Q: What does DFT (r2SCAN) give for B-doped wurtzite Al₀.₇₅Sc₀.₂₅N with B on 4.17% of cation sites (unstressed single-domain crystal, disorder represented by a single Al₃₄Sc₁₂B₂N₄₈ quasirandom cell) (remark: the same calculation in r2SCAN+rVV10 missed its lab check)?
A: The piezo coefficient d33 is 13.6 pm/V, the piezo coefficient d31 is -5.0 pm/V, the piezo coefficient d15 is -1.7 pm/V and the substrate-clamped piezoelectric response d33,f along c is 8.49 pm/V.